First-principles data

model SiOCH: methylated a-SiO2, 2.8 Si-CH3 nm⁻², 1.4 OH nm⁻², reaction O-H* + SiH3(nBu) → O-SiH2(nBu)* + H2 (SiH3(nBu) = butylsilane), in-plane cell area 1.45 nm²; r2SCAN+rVV10 (remark: one patch of a glass that a learned potential made; the slab may have a lower form); product-state length of the newly formed Si–O bond 1.65 Å